FeRuAu2O8 (I-4) | DFT (LDA) | mean density of states in a window of roughly ±0.4 eV centred on E_F 0.416 states/eV per atom | spin polarisation in the vicinity of the Fermi level 20.08 % | max. atomic spin moment m_s 0.672 Bohr magnetons
SnIn6Te10 (R-3m) | r2SCAN+D3(BJ)-ATM | mean density of states in a window of roughly ±0.4 eV centred on E_F 0.314 states/eV per atom
Ga7N3As4 (R3m, no. 160), P = 8 GPa | DFT-r2SCAN | mean density of states in a window of roughly ±0.4 eV centred on E_F 0.053 states/eV per atom
GaInCo2Ir2Hf2 (P-4m2, no. 115), P-4m2 chemical order, 67% hetero-pairs | DFT-r2SCAN | mean density of states in a window of roughly ±0.4 eV centred on E_F 0.520 states/eV per atom
V6Ta4GeSi (P-3m1, no. 164), (0001) biaxial strain, ε = +1% | WC | mean density of states in a window of roughly ±0.4 eV centred on E_F 1.103 states/eV per atom
SrRh2Si2 (I4/mmm) | PBEsol+SOC | mean density of states in a window of roughly ±0.4 eV centred on E_F 0.355 states/eV per atom
ordered Ta0.25Nb0.75N (Pmm2, no. 25) | rev-vdW-DF2 | mean density of states in a window of roughly ±0.4 eV centred on E_F 0.203 states/eV per atom
MnGe (P6/mmm, no. 191), ISPIN = 1 | DFT-r2SCAN | mean density of states in a window of roughly ±0.4 eV centred on E_F 1.415 states/eV per atom | ΔE vs. FM start 680.1 meV per Mn atom